DFT results

compound & space group & case & theory & result \\
\hline
BeZnTe$_{2}$ & P$\bar{4}$m2 & - & HSEsol & magnetic moment 0.00 μB per atom \\
Cd$_{2}$SeS & I$\bar{4}$2d & temperature: 300, bands: hse06, carriers: electrons, doping: 19 & strained cells' levels (r2SCAN, without spin-orbit coupling) & conduction-band deformation potential 4.1 eV \\